First-principles data

Within LAK, LaRh3In4 (space group #229) (remark: doubtful: the cell and its end members may not have kept one structure) is found to have a formation energy referenced to the Pm-3m phases of RhIn and LaIn of 524.6 meV/atom.